Computed values

- amorphous Al2O3 with 7.2 OH per nm², F atom (bonded to W; one of 6 alike) of intact adsorbed WF6, coverage 0.90 per nm²: r²SCAN ΔSCF on r²SCAN+rVV10 geometries (remark: not checked against measurements; one small patch, and a learned potential made the glass; the surface is metastable, as it has a lower form; a bond of the surface opens; less sure, as electrons probably drifted into a level that the hole pulls down) core-level F 1s binding-energy shift (relative to F bonded to W in gaseous WF6) -2.46 eV, final-state (screening) part of the F 1s shift (relative to F bonded to W in gaseous WF6) -1.04 eV
- α-quartz SiO₂ (P3₂21), Zr_Si-F_O, charge -1, atom: F with 1 Zr at 1.99 Å and 1 O at 2.54 Å, part of the defect: r²SCAN ΔSCF (remark: such values missed their lab check, which had only other elements) core-level F 1s binding-energy shift (relative to F on O's site at charge +1) -7.53 eV, initial-state part of the F 1s shift (relative to F on O's site at charge +1) -6.68 eV, final-state (screening) part of the F 1s shift (relative to F on O's site at charge +1) -0.85 eV
- distorted cubic TaN(100) without adsorbates, F atom (in CF2; bonded to C; one of 2 alike) of reacted CF4 (split into CF2 (on Ta) and 2 × F (on Ta)), coverage 0.65 per nm²: r²SCAN ΔSCF on r²SCAN+rVV10 geometries (remark: not checked against measurements; the thin slab distorts; the surface is metastable, as it has a lower form; the slab is probably too thin, so it may be 0.4 eV off; other products may be lower) core-level F 1s binding-energy shift (relative to F bonded to C in gaseous CF4, after adding the adsorbate-free surface's work function) -5.38 eV, initial-state part of the F 1s shift (relative to F bonded to C in gaseous CF4, after adding the adsorbate-free surface's work function) -1.26 eV, final-state (screening) part of the F 1s shift (relative to F bonded to C in gaseous CF4, after adding the adsorbate-free surface's work function) -4.12 eV
- bare monoclinic-phase HfO₂ (1̄11) substrate, F atom (bonded to S; one of 5 alike) of intact adsorbed SF6, coverage 0.76 per nm²: r²SCAN ΔSCF on r²SCAN+rVV10 geometries (remark: not checked against measurements; less sure, as electrons probably drifted into a level that the hole pulls down) core-level F 1s binding-energy shift (relative to F bonded to S in gaseous SF6) -0.47 eV, final-state (screening) part of the F 1s shift (relative to F bonded to S in gaseous SF6) -1.25 eV
- bare, unpassivated (001) surface of the C54 polymorph of TiSi₂, F atom (bonded to C; F-C 1.34 Å; one of 2 alike) of intact adsorbed hexafluoroacetylacetone (enol), coverage 0.64 per nm²: RPBE ΔSCF on r²SCAN+rVV10 geometries (remark: not checked against measurements; the thin slab distorts; the surface is metastable, as it has a lower form) core-level F 1s binding-energy shift (relative to F bonded to C in gaseous Hhfac, 1.34 Å from its heavy neighbour, after adding the adsorbate-free surface's work function) -2.01 eV
- NH₂/NH-terminated a-Si₃N₄ (4.3 NH₂ nm⁻², 4.3 NH nm⁻²), F atom (bonded to Cl; accepting an H bond from N; one of 3 alike) of intact adsorbed ClF3, coverage 0.86 per nm²: r²SCAN ΔSCF on r²SCAN+rVV10 geometries (remark: not checked against measurements; one small patch, and a learned potential made the glass; the surface is metastable, as it has a lower form; at best metastable, as a reacted form is lower; less sure, as electrons probably drifted into a level that the hole pulls down) core-level F 1s binding-energy shift (relative to F bonded to Cl in gaseous ClF3, 1.71 Å from its heavy neighbour) -4.13 eV, final-state (screening) part of the F 1s shift (relative to F bonded to Cl in gaseous ClF3, 1.71 Å from its heavy neighbour) -2.06 eV
- Si(100)-(2×1), with one H on each dimer atom, F atom (in F2Si; bonded to Si; one of 2 alike) of reacted SiF2 (inserted into a surface Si-Si bond), coverage 0.85 per nm²: HSE06 ΔSCF on r²SCAN+rVV10 geometries (remark: not checked against measurements; other products may be lower) core-level F 1s binding-energy shift (relative to F bonded to Si in gaseous SiF2) -2.44 eV
- TiN(111), with a full layer of O in the places of the next N, and H on one O in three, F atom (bonded to Mo; F-Mo 1.85 Å; one of 2 alike) of intact adsorbed MoF6, coverage 1.08 per nm²: r²SCAN ΔSCF on r²SCAN+rVV10 geometries (remark: not checked against measurements; an idealized termination; may be in another magnetic state; a bond of the surface opens; a charge-transfer final state, so the main line may lie higher) core-level F 1s binding-energy shift (relative to F bonded to Mo in gaseous MoF6, after adding the adsorbate-free surface's work function) -6.37 eV, final-state (screening) part of the F 1s shift (relative to F bonded to Mo in gaseous MoF6, after adding the adsorbate-free surface's work function) -3.29 eV
- bare RuAl(110), F atom (in F5Mo; bonded to Mo, and to Al of the surface; F-Mo 2.06 Å, F-surface Al 1.84 Å) of reacted MoF6 (split into F5Mo (on Al and Ru) and F (on Al and Ru)), coverage 1.00 per nm²: PBEsol ΔSCF on r²SCAN+rVV10 geometries (remark: not checked against measurements; other products may be lower) core-level F 1s binding-energy shift (relative to F bonded to Mo in gaseous MoF6, after adding the adsorbate-free surface's work function) -3.19 eV
- pristine Ir(111), F atom (bonded to C; one of 6 alike) of intact adsorbed hexafluoroacetylacetone (enol), coverage 0.98 per nm²: PBEsol ΔSCF on r²SCAN+rVV10 geometries (remark: not checked against measurements) core-level F 1s binding-energy shift (relative to F bonded to C in gaseous Hhfac, 1.35 Å from its heavy neighbour, after adding the adsorbate-free surface's work function) -1.87 eV
- pristine Mo(110), F atom (bonded to Si, and to Mo of the surface; one of 3 alike) of intact adsorbed SiF4, coverage 0.89 per nm²: RPBE ΔSCF on r²SCAN+rVV10 geometries (remark: not checked against measurements; at best metastable, as a reacted form is lower) core-level F 1s binding-energy shift (relative to F bonded to Si in gaseous SiF4, after adding the adsorbate-free surface's work function) -4.79 eV
- hydroxyl-covered monoclinic ZrO₂(1̄11) with a bridging OH density of 4.5 × 10¹⁴ cm⁻², F atom (bonded to Zr of the surface; accepting an H bond from O; one of 2 alike) of reacted F2 (split into 2 × F (on Zr)), coverage 0.75 per nm²: r²SCAN ΔSCF on r²SCAN+rVV10 geometries (remark: not checked against measurements; other products may be lower) core-level F 1s binding-energy shift (relative to F bonded to F in gaseous F2) -8.26 eV, initial-state part of the F 1s shift (relative to F bonded to F in gaseous F2) -5.15 eV, final-state (screening) part of the F 1s shift (relative to F bonded to F in gaseous F2) -3.11 eV